Calculated properties

Formula; Space group; observed; Functional; Remark; Energy of formation [eV/atom]
SrCaMg4Ga2Sn2; Amm2; -; DFT (r2SCAN); -; -0.4
tetragonal Zr2TiNi; P4/mmm; -; DFT (LDA); -; -0.2
triclinic Mg2Zn4Se3S2Te; P1; -; hybrid DFT (HSE06); -; -1.0
tetragonal CsRbCaCl2Br2; I4mm; -; mBEEF; -; -2.4
monoclinic Cu2HgSnTe3Se; Cm; -; hybrid DFT (HSE06); -; -0.3
orthorhombic ZnSi; Pnma; -; BLYP; doubtful: it includes the strain energy of another functional's geometry; 0.4
monoclinic Sb2Se3; P21/m; Sb2Se3 (phase not stated): formation enthalpy -133 kJ/mol, or -0.2757 eV/atom (298.15 K, derived from enthalpy of mixing at 935 K, liquid mixing calorimetry); hybrid DFT (HSE06); -; -0.2
orthorhombic Cd2ZrO4; Pbam; -; DFT (PBEsol); -; -2.1
monoclinic TiZr5; C2/m; -; hybrid DFT (HSE06); -; 0.2
tetragonal HfZrAg2; P4mm; -; rev-vdW-DF2; -; -0.1
rhombohedral MnPbO3; R-3; -; hybrid DFT (HSE06); doubtful: it relaxed to a cell whose proportions differ from the given one's by over 8%; -1.5
hexagonal ScZrSnC; P63mc; -; rVV10; -; -0.8
rock-salt SiC; -; SiC (cubic, F-43m): formation enthalpy -66.9 kJ/mol (298 K); hybrid DFT (HSE06); doubtful: it includes the strain energy of another functional's geometry; 0.5
cubic FeRuRhGe; F-43m; -; SevenNet-0 (machine-learned potential); -; -0.3
cubic HfNiRhIn; F-43m; -; DFT (PBEsol); -; -0.6
rhombohedral Bi2SSe2; R-3m; -; r2SCAN+D3(BJ); -; -0.5
YScIn2N4; I-4m2; -; DFT (r2SCAN); -; -1.0
orthorhombic MoSiB4; Immm; -; DFT (LDA); doubtful: it includes the strain energy of another functional's geometry; 0.0
monoclinic Sc2InAlN4; Cm; -; DFT (r2SCAN); -; -1.4
cubic Cs2PdH6; Fm-3m; -; r2SCAN+SOC; doubtful: it includes the strain energy of another functional's geometry; -0.3
ZrAuIn2; P4/mmm; -; TM; -; -0.4
monoclinic SrGa4O7; C2/c; -; hybrid DFT (HSE06); doubtful: it includes the strain energy of another functional's geometry; -2.2
triclinic Ti5Mo; P-1; -; optB88-vdW; doubtful: it includes the strain energy of another functional's geometry; 0.0
Sn3STe5; P3m1; -; hybrid DFT (HSE06); doubtful: it includes the strain energy of another functional's geometry; 0.0